Relaxed structures from a DFT study of the reaction O-H* + MoO2Cl2 → O-MoO2Cl* + HCl (first ligand exchange) on hydroxylated anatase TiO2(001), with 4.7 terminal OH per nm²

They can include metastable forms and reference structures, such as a clean host or a free molecule. Learned potentials proposed many of the starting structures, and made any amorphous part.

A slab (ClH11MoO80Ti36), relaxed in r2SCAN+rVV10 with the first 63 atoms held:
129
Lattice="11.3252 0 0 0 11.3252 0 0 0 27.5" pbc="T T F"
H 8.209 0.358 6
H 1.219 0.565 6.51
H 5.074 3.081 6.616
O 7.602 0.597 6.709
H 11.316 2.146 6.725
O 0.296 0.587 6.818
O 3.492 0.589 6.821
H 3.692 1.567 6.768
H 7.426 2.144 6.76
O 11.254 3.138 6.788
O 4.137 3.077 6.883
O 7.269 3.125 6.881
O 0.017 5.879 7.621
O 3.733 5.895 7.627
O 7.56 5.909 7.598
O 11.28 9.149 7.622
O 3.805 9.166 7.598
O 7.571 9.197 7.658
Ti 11.31 4.165 8.206
Ti 3.755 10.856 8.22
Ti 7.536 10.867 8.233
Ti 3.772 4.221 8.28
Ti 7.527 4.213 8.252
Ti 11.322 10.812 8.269
Ti -0.001 7.499 8.414
Ti 3.772 7.538 8.405
Ti 7.549 7.511 8.417
O 9.453 11.131 8.65
O 5.666 11.151 8.643
O 1.91 3.917 8.657
O 9.411 4.004 8.693
O 5.645 4.198 8.778
O 5.663 7.532 8.775
O 9.435 7.519 8.785
O 1.884 7.566 8.781
O 1.871 10.9 8.752
O 3.765 3.738 10.233
O 7.541 3.722 10.218
O 11.323 3.737 10.187
O 7.551 11.246 10.197
O 11.315 11.25 10.237
O 3.781 11.277 10.204
O 3.774 7.502 10.328
O 7.546 7.479 10.333
O 11.324 7.494 10.337
Ti 1.874 3.714 10.639
Ti 9.431 3.734 10.633
Ti 5.655 11.305 10.639
Ti 9.438 11.298 10.65
Ti 5.659 3.75 10.664
Ti 1.887 7.501 10.727
Ti 5.658 7.518 10.728
Ti 9.437 7.51 10.728
Ti 1.89 11.271 10.658
O 1.877 1.839 11.058
O 5.665 1.846 11.06
O 9.434 1.844 11.06
O 1.883 5.615 11.093
O 5.657 5.632 11.125
O 9.435 5.617 11.103
O 1.894 9.389 11.119
O 5.66 9.404 11.093
O 9.427 9.398 11.096
O 5.653 11.287 12.605
O 9.433 11.3 12.641
O 1.87 3.721 12.671
O 5.658 3.723 12.698
O 9.439 3.727 12.674
O 1.916 7.502 12.688
O 5.654 7.521 12.694
O 9.401 7.511 12.681
O 1.892 11.297 12.657
Ti 1.904 9.413 13.03
Ti 5.659 9.41 13.026
Ti 9.414 9.42 13.019
Ti 5.656 1.828 13.086
Ti 1.881 1.858 13.12
Ti 9.44 1.874 13.104
Ti 1.883 5.601 13.113
Ti 5.66 5.593 13.122
Ti 9.421 5.606 13.11
O 3.78 9.43 13.431
O 7.537 9.421 13.422
O 11.322 9.376 13.374
O 3.766 1.835 13.539
O 7.56 1.815 13.514
O 11.317 1.807 13.547
O 3.769 5.627 13.549
O 11.322 5.654 13.515
O 7.534 5.622 13.556
O 5.677 1.419 14.973
O 9.437 5.828 15.047
O 1.887 9.41 14.974
O 5.66 9.432 14.989
O 9.431 9.393 14.96
O 1.889 1.73 15.11
O 9.414 1.791 15.119
O 1.884 5.815 15.091
O 5.643 5.82 15.096
Ti 7.545 9.396 15.345
Ti 11.321 9.382 15.254
Ti 3.775 9.416 15.35
Ti 3.794 1.401 15.515
Ti 7.551 1.394 15.482
Ti -0.001 1.546 15.541
Ti 11.305 5.934 15.499
Ti 3.777 6.067 15.516
Ti 7.548 6.052 15.549
O 0.084 3.861 15.935
O 0.006 7.691 15.939
O 11.304 11.133 15.859
O 3.752 7.752 16.109
O 7.556 7.766 16.134
O 7.613 11.049 16.123
O 3.732 11.038 16.156
O 4.113 2.455 16.903
O 7.173 2.502 16.901
H 4.025 3.452 16.96
H 7.511 4.054 17.05
O 3.756 4.982 16.995
O 7.618 5.042 16.983
H 6.239 2.465 17.181
O 11.006 5.638 17.445
O 11.253 1.877 17.476
H 3.007 4.928 17.612
Mo 0.092 3.633 17.773
H 10.688 6.293 18.072
O 1.636 3.867 18.418
Cl 9.889 3.826 19.453
